orthorhombic Ba$_{2}$Se$_{5}$Zn$_{3}$ (space group Cmcm) was studied in r²SCAN, where its net moment equals 0.0 μB/atom.

CaFe2TeO6 (space group Cmc21) was studied in r2SCAN+U, where its net moment equals 0.0 μB/atom.

monoclinic AlF$_{8}$Sb (space group C2/c) was studied in r²SCAN, where its net moment equals 0.0 μB/atom.

Within r2SCAN+rVV10, monoclinic HfIrSiTe$_{6}$ (space group P2$_{1}$/m) is found to have a net moment of 0.0 μB/atom.

tetragonal Co$_{8}$Hf$_{5}$In$_{5}$Rh$_{2}$ (space group I4/m) was studied in r²SCAN, where its net moment equals 0.0 μB/atom.

triclinic Ga$_{2}$MoO$_{5}$ (space group P$\bar{1}$) was studied in r²SCAN, where its net moment equals 0.0 μB/atom.

Bi8Te3 (space group R-3m) was studied in optB86b-vdW, where its net moment equals 0.0 μB/atom.

Within r2SCAN+rVV10, trigonal MnNiTe$_{3}$ (space group P$\bar{3}$) is found to have a net moment of 0.0 μB/atom.

NaLaAu2As2 (space group Pnnm) was studied in r²SCAN, where its net moment equals 0.0 μB/atom.

MnVSe3F (space group P1) was studied in r2SCAN+rVV10 (remark: the magnetic order is undecided), where its net moment equals 0.7 μB/atom.

Within r²SCAN, hexagonal Mg$_{2}$ScSi$_{2}$ (space group P6$_{3}$/mmc) is found to have a net moment of 0.0 μB/atom.

MnRhTe (space group F-43m) was studied in r²SCAN, where its net moment equals 1.4 μB/atom.

Within r²SCAN, monoclinic Fe$_{3}$Sc$_{2}$Si$_{3}$ (space group C2/m) is found to have a net moment of 0.0 μB/atom.

tetragonal BiIn$_{2}$Na (space group P4/mmm) was studied in r²SCAN, where its net moment equals 0.0 μB/atom.

Within r²SCAN, triclinic GaMo$_{3}$N$_{5}$ (space group P1) is found to have a net moment of 0.0 μB/atom.

Within r²SCAN, monoclinic C$_{2}$Ca$_{2}$GaN$_{5}$ (space group Pm) is found to have a net moment of 0.0 μB/atom.

Within r²SCAN, tetragonal H$_{8}$Pd$_{3}$Sc$_{7}$ (space group P4/mmm) is found to have a net moment of 0.0 μB/atom.

MgCo8Ru3 (space group P-3m1) was studied in r²SCAN, where its net moment equals 1.4 μB/atom.

MnVO3 (space group P-1) was studied in r2SCANh, where its net moment equals 0.0 μB/atom.

Within r2SCAN+rVV10, trigonal Se$_{7}$Sn$_{3}$ (space group P$\bar{3}$m1) is found to have a net moment of 0.0 μB/atom.

trigonal H$_{6}$IrK$_{2}$Li (space group P$\bar{3}$m1) was studied in r²SCAN, where its net moment equals 0.0 μB/atom.

Within r2SCAN+U, monoclinic MgO$_{6}$SiY$_{2}$ (space group P2$_{1}$) is found to have a net moment of 0.0 μB/atom.

tetragonal ordered Fe$_{3}$Sn$_{0.5}$Ge$_{0.5}$ (space group P4/mmm) was studied in r²SCAN, where its net moment equals 2.0 μB/atom.

Within r2SCAN+rVV10, orthorhombic N$_{4}$Si$_{2}$Ti (space group Pnma) is found to have a net moment of 0.0 μB/atom.